Simulation summary

| Formula | Space group | Case | Functional | Remark | Result | experiment |
|---|---|---|---|---|---|---|
| cubic O<sub>6</sub>RuScSr<sub>2</sub> | Fm-3m, cubic | - | DFT-r2SCAN | not the ground state | formation enthalpy -2.76 eV atom⁻¹ | - |
| GaSb | - | biaxial ε<sub>∥</sub> = +1%, (001) plane | DFT-HSE06 | - | calculated E<sub>g</sub> (direct) 0.632 eV; strain energy 1.446 meV per atom; mean in-plane stress (negative in compression) 0.904 GPa | unstrained GaSb (cubic, F-43m): band gap 0.72 eV (300 K) |
| Zr2Hf3Ir | R-3m | on the lattice of Zr2Ti3Ir | DFT-r2SCAN | - | density of states within about 0.2 eV of the Fermi energy 0.738 states/eV per atom; polarization-averaged intraband plasma energy 3.665 eV; Drude plasma frequency for light polarized in the basal plane 3.395 eV; bare c-axis plasma frequency ω<sub>p</sub>,c 4.153 eV; directionally averaged resistivity–mean free path product 15.83 10⁻¹⁶ Ω m²; (ρλ)_ab 17.69 10⁻¹⁶ Ω m² | - |
| tetragonal Ag<sub>2</sub>Te<sub>4</sub>TiZn | I-4, tetragonal | - | DFT (LDA) | - | formation enthalpy -0.25 eV atom⁻¹ | - |
| BaBiBO4 | C2/m | - | DFT (LDA) | - | calculated band-gap energy 2.97 eV | - |
| hexagonal CGeTa<sub>2</sub> | P6<sub>3</sub>/mmc, hexagonal | - | WC | - | calculated band-gap energy 0.00 eV | - |
| orthorhombic CoMnNi<sub>4</sub> | Pmm2, orthorhombic | - | DFT-PBEsol | - | bulk modulus B 179 GPa | - |
| cubic Al<sub>2</sub>Mg<sub>6</sub>N | Fm-3m, cubic | - | PET-OMAD-S (machine-learned potential) | - | atomic volume 18.1 Å^3/atom | - |
| tetragonal SeTeZn<sub>2</sub> | I-42d, tetragonal | - | PET-OMat-S+D3(BJ) (machine-learned potential) | - | formation enthalpy -0.51 eV atom⁻¹ | - |
| monoclinic C<sub>2</sub>N<sub>6</sub>SiY<sub>2</sub> | C2/m, monoclinic | - | DFT-PBEsol | - | orientationally averaged electronic relative permittivity ε<sub>r</sub>,∞ 5.166; long-wavelength index of refraction (isotropic average) 2.273 | - |
| rhombohedral Cs<sub>2</sub>O<sub>3</sub>Pb<sub>2</sub> | R-3m, rhombohedral | - | DFT-PBEsol | - | formation enthalpy -1.27 eV atom⁻¹ | - |
| trigonal As<sub>2</sub>Bi<sub>4</sub>Se<sub>3</sub> | P-3m1, trigonal | uniaxially strained by -1% along [1-100] | r2SCAN+D3(BJ) | - | strain energy 0.716 meV per atom; axial stress under uniaxial loading (tensile positive) -0.801 GPa | - |
| rhombohedral Na<sub>2</sub>O<sub>6</sub>SeSi | R3, rhombohedral | biaxial ε<sub>∥</sub> = +1.5%, (11-20) plane | DFT-HSE06 | - | atomic volume 10.8 Å^3/atom | - |
| cubic Ca<sub>4</sub>FH<sub>7</sub> | P-43m, cubic | - | DFT-r2SCAN | - | hole effective mass (harmonic mean over directions) 0.404 m_0; VRH shear modulus G 35.57 GPa; Young's modulus (Voigt–Reuss–Hill average) 86.38 GPa; highest Gamma-point phonon wavenumber of the calculated cell 1109 1/cm; ΔH<sub>mix</sub> relative to CaF<sub>2</sub> (Fm-3m) and CaH<sub>2</sub> (Fm-3m) 0.023 meV per atom; Poisson's ratio (Hill) 0.214 | - |
| trigonal As<sub>2</sub>NaRbZn<sub>2</sub> | P-3m1, trigonal | - | DFT-r2SCAN | - | orientation-averaged phonon thermal conductivity at 300 K 2.755 W/mK; phonon thermal conductivity perpendicular to the c-axis at 300 K 3.681 W/mK; κ<sub>L</sub> along the c axis at 300 K 0.902 W/mK; κ<sub>l</sub>,avg (300 K, no isotope scattering) 2.791 W/mK | - |
| trigonal Ge<sub>2</sub>Sn | P-3m1, trigonal | (0001) in-plane biaxial strain of +1%, no out-of-plane cell relaxation | DFT-PBEsol | - | density of states within about 0.2 eV of the Fermi energy 0.066 states/eV per atom; strain energy 2.246 meV per atom; mean in-plane stress (negative in compression) 1.310 GPa | - |